Ag3Mn3VS8 [R-3m] was studied in r2SCAN meta-GGA, where its net magnetic moment equals 0.87 μB per atom.
tetragonal ZrTe (zirconium monotelluride) [P4/nmm, tetragonal] was studied in r²SCAN+rVV10, where its bulk modulus equals 53 GPa.